Calculated properties

1. Re at the Σ9 (114)[1-10] symmetric tilt grain boundary in bcc Mo, most stable site, one solute atom per 0.84 nm²: r²SCAN distance between the rhenium solute and its closest molybdenum neighbor 2.54 angstrom, Bader charge of the Re solute -0.96 e, atomic volume of the Re solute (Voronoi) 14.8 Å3